| crystal | symmetry | system | theory | remark | result |
|---|---|---|---|---|---|
| SrCa3S2Cl4 | Pm | - | r²SCAN+D3(BJ) | - | average volume per atom 26.5 Å³/atom |
| BeZnS2 | #31 | - | PBEsol | - | θD from elastic constants 478.1 K |
| Ag2TeI6 | #162 | ultrathin sheet, thickness of 4 layers | r²SCAN | - | electron affinity (EA) 4.42 eV |
| K2NbCl2Br4 | #12 | - | PBEsol | - | density of states within about 0.2 eV of the Fermi energy 1.006 states/eV per atom |
| In3NPAs | #8 | - | HSE06 | - | theoretical E_LUMO − E_HOMO 0.083 eV |
| davemaoite (CaSiO3) | #221 | Y_Ca defect, 25% Y doping | r²SCAN | doubtful | total spin magnetic moment of the cell 0.219 μB; max. atomic spin moment ms 0.070 μB |
| Ba3Ir4Ge4 | #121 | Co_Ir defect, 1/12 substitution | HSE06 | - | density of states within about 0.4 eV of the Fermi energy 0.451 states/eV per atom |
| Co5NiS8 | I-4m2 | - | r²SCAN | - | lattice parameter a 6.561 Å; c-axis lattice parameter 9.279 Å |